* interstitial O near the interface of amorphous HfO2 on amorphous InGa3Zn2O8, 3.4 Å into the amorphous HfO2 from interface 2, bonded to 2 Hf + 1 O at charge +2, bonded to 3 Hf at charge -2: HSE06 (remark: one site in one model; a metastable level; includes a wider rearrangement of the stack; not converged with the cell's size; this method missed its lab check) E(+1/0) − EV, with EV of amorphous InGa3Zn2O8 1.54 eV, energy from the +1/0 transition level up to the amorphous InGa3Zn2O8 CBM 1.32 eV, E(+1/0) − EV, with EV of amorphous HfO2 1.45 eV, energy from the +1/0 transition level up to the amorphous HfO2 CBM 4.10 eV
* interstitial O near the a-Al2O3/a-InGa3Zn2O8 interface, 2.2 Å inside amorphous InGa3Zn2O8 from interface 1, 1×Al + 1×In + 1×Zn bonding in charge state +2, 2×Al + 1×Ga + 1×Zn in charge state -2: r2SCAN (remark: one site in one model; a metastable level in HSE06; the glass itself may hold the carrier; the defect moves or rebonds away from this site; not converged with the cell's size; its depth differs with its charge; the same calculation in HSE06 missed its lab check) E(-1/-2) − EV, with EV of amorphous InGa3Zn2O8 0.17 eV